DFT results

PBEsol run on LuSi2NbO8 (I-4m2), +3% biaxial strain in the (001) plane finished: average of the two in-plane principal stresses (tension taken as positive) = 9.950 GPa
PBE run on SnGe2Te3 (Cm), -3% biaxial strain in the (100) plane finished: average of the two in-plane principal stresses (tension taken as positive) = -3.204 GPa